First-principles data

We ran HSE on MgYPt2 [Fm-3m] and found that its calculated band gap is 0.00 eV.
We ran HISS+SOC on the bismuth selenide Bi4Se3 [#166] and found that its calculated band gap is 0.00 eV.
When Pd5AgSi [P4/mmm] is calculated with r²SCAN, the calculated band gap is 0.00 eV.
When Pb4MgS4Se [#166] is calculated with HSE, the calculated band gap is 0.71 eV.
We ran B3LYP on ordered Ge0.5Si0.5C [#160] (uniaxial strain ∥ [0001]: +1%) and found that its calculated band gap is 1.78 eV.
We ran HSE on the cesium indium tungsten oxide CsInW2O8 [#164] and found that its calculated band gap is 6.34 eV.
When CsKNaH2F [#107] is calculated with DFT-LDA, the calculated band gap is 1.80 eV.
We ran HSE on Ge3Si [R3m] and found that its calculated band gap is 1.01 eV.
When Sr2AlTaO6 (strontium aluminum tantalate) [#123] is calculated with HISS, the calculated band gap is 3.33 eV.
We ran HSE on BeZn3Se4 [Pm] (+1.6% biaxial strain in the (010) plane) and found that its calculated band gap is 2.70 eV.
We ran HSE on the Cu-Zn compound Cu3Zn [#187] and found that its calculated band gap is 0.00 eV.
When Sn2Si2CGe3 [#38] (uniaxial strain ∥ [001]: -1.5%) is calculated with HSE, the calculated band gap is 0.00 eV.
We ran HSE on the strontium bismuth zirconium oxide SrBi2ZrO6 [#146] (2 GPa) and found that its calculated band gap is 4.19 eV.
We ran evGW0@r2SCAN on Ti3N4 [I-43d] (on the lattice of Zr3N4) and found that its calculated band gap is 1.10 eV. When unstrained Ti3N4 (phase not stated) is measured, the optical gap is 0.93 eV.
When the zirconium tantalum nitride Zr3TaN4 [#25] is calculated with TM, the calculated band gap is 0.00 eV.
When the cesium vanadium chloride CsVCl6 [#148] is calculated with DFT-LDA, the calculated band gap is 0.78 eV.